| compound | case | functional | remark | Hf 4f7/2 core-level binding energy (CLBE, from the surface's pre-adsorption vacuum level, aligned to one measured peak) [eV] |
|---|---|---|---|---|
| pristine am-HfO₂ surface | surface Hf atom (bonded to 5 O, and to O of the adsorbate; 1.8 Å below the adsorbate-free surface's top heavy atom) beside reacted acetylacetone (enol) (split into C5H7O2 (on Hf) and H (on O)), coverage 0.84 per nm² | HSE06 ΔSCF on r²SCAN+rVV10 geometries | its lab check passed, but had no case like this; one small patch, and a learned potential made the glass; its calibration, in a metal, may not carry over; other products may be lower; less sure for a transition metal in a compound | 22.11 |